{"compound": "Ge5Si3O16", "space_group": "Cmmm", "method": "a learned potential, quasi-harmonic to first order, on a structure that the potential relaxed and DFT didn't", "linear thermal expansion coefficient αc at room temperature calculated with a machine learning interatomic potential [10⁻⁶/K]": 1.9}
{"compound": "rock salt ScAs", "space_group": "Fm-3m, No. 225", "method": "a learned potential, quasi-harmonic to first order, on a structure that the potential relaxed and DFT didn't", "linear thermal expansion coefficient αc at room temperature calculated with a machine learning interatomic potential [10⁻⁶/K]": 9.1}